compound, system, method, q_Hirshfeld(Te) [e], q_Hirshfeld(H) [e], Hirshfeld charge q(CF₃) [e]
gaseous TeH(CF3), name: hydrido(trifluoromethyl)tellurium, ωB97X-D3(BJ), 0.09, 0.02, -0.11